Ti<sub>6</sub>TlPbN (space group P4mm)
functional: LDA
formation energy: -0.58 eV/atom

WOsB3 (space group P63mc)
functional: r2SCAN
volume per atom: 9.9 Å³ per atom

CsAgHg<sub>2</sub>I<sub>6</sub> (space group P1)
functional: r2SCAN+rVV10
magnetic moment per atom: 0.00 μ_B/atom

Lu<sub>3</sub>PbC (space group Pm-3m)
functional: r2SCAN
volume per atom: 21.5 Å³ per atom